Simulation summary

Formula & Functional & Remark & Hopping diffusion barrier E$_{hop}$ along the lowest-barrier direction [eV] & ΔE$_{hop}$, second easiest direction [eV] \\
\hline
Sb/Cl/Si(100)-(2×1) (single Sb adatom, one Cl per dimer atom) & r²SCAN+rVV10 & this method missed its lab check on barriers; the adatom is metastable, as it's lower once it enters or rearranges the surface & 0.035 & 0.044 \\